First-principles data

* HfNi$_{3}$ in Pmmn, on the lattice of NbNi3: DFT-HSE06 theoretical electronic band gap 0.0 eV
* ZrSeS4 in P2/m: DD-RSH-CAM theoretical electronic band gap 1.3 eV
* C2H2N2S in Pnma: B3PW91 theoretical electronic band gap 3.6 eV
* silicon(IV) oxide in P6$_{3}$22, -3% uniaxial strain along [1-100]: DFT-PBEsol (remark: doubtful: the cell's symmetry or starting geometry may have kept it from a lower structure) theoretical electronic band gap 5.5 eV; vs lab value: unstrained SiO2 (phase not stated): band gap = 9.0 eV (indirect)
* NaSc2NbO6 in R3: DFT-HSE06 theoretical electronic band gap 5.4 eV
* C$_{14}$H$_{12}$O$_{8}$S$_{4}$ in P$\bar{1}$: M06-2X theoretical electronic band gap 4.0 eV
* barium zinc oxide in P3$_{1}$21, -2.4% biaxial strain in the (10-10) plane: DFT-r2SCAN theoretical electronic band gap 2.9 eV
* Hf3ZrFe4 in P4/mmm: LAK theoretical electronic band gap 0.0 eV
* LaNi in Cmcm: DFT-r2SCAN theoretical electronic band gap 0.0 eV; vs lab value: band gap = 0 eV (a metal, no gap)
* In$_{2}$AgAu$_{3}$Sn$_{3}$ in P3m1, +2.25% shear strain between [11-20] and [0001]: DFT-HSE06 theoretical electronic band gap 0.0 eV
* 1T-zirconium(IV) telluride in P$\bar{3}$m1, -1% uniaxial strain along [11-20]: HSE06+D3(BJ) theoretical electronic band gap 0.0 eV
* Li$_{2}$HCl in R$\bar{3}$m, +3% biaxial strain in the (0001) plane, other dimensions held: HSE06@PBE theoretical electronic band gap 5.0 eV
* AuGeSb in F$\bar{4}$3m, +2% uniaxial strain along [110]: DFT-PBEsol theoretical electronic band gap 0.0 eV
* Mg$_{3}$Y$_{3}$RhAgAu in P$\bar{6}$: DFT-PBEsol theoretical electronic band gap 0.0 eV
* NpAlGa in P6/mmm, P6/mmm order with 40% unlike pairs: HISS theoretical electronic band gap 0.0 eV
* BaCdZn$_{2}$ in R3m: HISS theoretical electronic band gap 0.0 eV